{"compound": "CuZn₂InSe₄", "space_group": "I4̄2m", "system": "temperature: 600, bands: hse06, doping: 21", "method": "r2SCAN's bands fitted to HSE06's (with spin-orbit coupling)", "HSE06+SOC band gap of the bands used (negative for band overlap) [eV]": 1.37}
{"compound": "Sb₅Se₅S₂", "space_group": "P3̄m1", "method": "r2SCAN+rVV10", "E_f [eV atom⁻¹]": -0.21}
{"compound": "Zr₃Se₄", "space_group": "Cmmm", "method": "r²SCAN", "RMS Fermi velocity vF,rms [10⁵ m/s]": 5.32, "plasma energy along the a direction [eV]": 3.93, "intraband plasma frequency for b-axis polarisation [eV]": 3.77, "plasma energy along the c direction [eV]": 5.20}
{"compound": "AgMg₂InSe₄", "space_group": "Pmn2₁", "system": "temperature: 300", "method": "GGA-PBEsol", "lattice thermal conductivity κl parallel to c at T = 300 K from Boltzmann transport calculations with the PBEsol functional [W/(m K)]": 1.83}